Simulation summary

Crystal & Space group & Case & Functional & Result \\
\hline
hexagonal As1 C2 In1 Ta4 & P-6m2, No. 187 & neutral arsenic-site vacancy, 32-atom cell & HSE06 & density of states within about 0.4 eV of the Fermi level 0.317 states/eV per atom \\
KNaGe2As2 & - & (11-20) film, about 8 Å thick & HSE06 & electron affinity 2.49 eV \\